Simulation summary

When ScMgSn2 (space group P4/mmm) is calculated with r2SCAN, the nearest neighbours (Mg–Sn) is 3.13 Å and the nearest neighbours (Sc–Sn) is 3.13 Å. When Ag9Au2Sb (space group P4/mmm) is calculated with r2SCAN, the nearest neighbours (Ag–Au) is 2.89 Å, the nearest neighbours (Ag–Ag) is 2.90 Å and the nearest neighbours (Ag–Sb) is 2.95 Å. When Fe2TcI8 (space group C2/m) is calculated with r2SCAN+U+rVV10, the nearest neighbours (Fe–I) is 2.55 Å and the nearest neighbours (Tc–I) is 2.74 Å. When NaCu3F6 (space group Cmmm) is calculated with r2SCAN, the nearest neighbours (Cu–F) is 1.90 Å and the nearest neighbours (Na–F) is 2.41 Å. We ran r2SCAN on K4Bi2O5 (space group P-1) and found that its nearest neighbours (Bi–O) is 2.03 Å and its nearest neighbours (K–O) is 2.63 Å. When ZrNi5 (space group Cmmm) is calculated with r2SCAN, the nearest neighbours (Ni–Ni) is 2.43 Å and the nearest neighbours (Zr–Ni) is 2.59 Å. We ran r2SCAN+rVV10 on Sb3AsTe3 (space group R-3m) and found that its nearest neighbours (Sb–As) is 2.77 Å and its nearest neighbours (Sb–Te) is 2.98 Å. We ran r2SCAN on LiNiPaSe3 (space group P21/m) and found that its nearest neighbours (Ni–Se) is 2.37 Å, its nearest neighbours (Li–Se) is 2.68 Å and its nearest neighbours (Pa–Se) is 2.84 Å.